compound & symmetry & system & method & result \\
\hline
Ga$_2$AlN$_2$As & Imm2 & - & optB86b-vdW & DOS near E$_F$ (about ±0.4 eV) 0.100 states/eV per atom \\
Ca$_2$Zn$_7$Al & P-4m2 & - & PBEsol & DOS near E$_F$ (about ±0.4 eV) 0.438 states/eV per atom \\
MnPd$_6$Al & P4/mmm & neutral missing Pd atom ($\mathrm{V_{Pd}}$) (next to 4 Mn and 8 Pd), 32-atom cell & r2SCAN+rVV10 & DOS near E$_F$ (about ±0.4 eV) 0.729 states/eV per atom; degree of spin polarisation around E$_F$ -3.70 %; total magnetic moment per cell 18.36 μ_B; largest local magnetic moment (spin contribution) 4.250 μ_B \\
Sc$_4$CNSe$_2$ & P2/m & neutral missing Sc atom ($\mathrm{V_{Sc}}$) (next to 2 C and 1 N), 32-atom cell & r2SCAN & DOS near E$_F$ (about ±0.4 eV) 0.162 states/eV per atom \\